{"formula": "LiLaSrSTe₂", "sg": "Cmcm", "xc": "PET-OMAD-S (machine-learned potential)", "remark": "without LO-TO splitting", "highest-frequency Γ mode without LO–TO splitting [cm⁻¹]": 381}